First-principles data

[r2SCAN meta-GGA] a Si dangling bond (backed by three O) with added OH near the interface of SiO2 on Si0.75Ge0.25(001) strained to Si, 3.6 Å into the amorphous SiO2 from interface 2 (remark: one site in one model; the site was built around H, so may be tight; a lower structure may be missing; not checked against measurements): energy released on binding a free OH radical (positive if bound), charge 0 throughout = 5.90 eV, Eb (positive = bound) vs. free OH radical, EF = E_VBM of Si0.75Ge0.25 = 5.90 eV, Eb relative to an isolated OH radical (positive if bound), EF at midgap of Si0.75Ge0.25 = 5.90 eV, binding energy of OH (positive for bound) referenced to the free OH radical, EF at the conduction-band minimum of Si0.75Ge0.25 = 5.90 eV